Calculated properties

We ran DFT (r2SCAN) on ordered RuGe0.2Si0.8 (P4/mmm) and found that its reflectance at a wavelength of 450 nm is 43 %, its reflectance at a wavelength of 550 nm is 40 %, its reflectance at a wavelength of 633 nm is 40 % and its reflectance at a wavelength of 650 nm is 40 %.
When KCa2Br5 (Immm) is calculated with r2SCAN+rVV10 shifted to the HSE06 gap, the refractive index along the a axis at 589 nm is 1.82, the refractive index n_b at 589 nm is 1.84 and the c-axis refractive index at 589 nm is 1.85.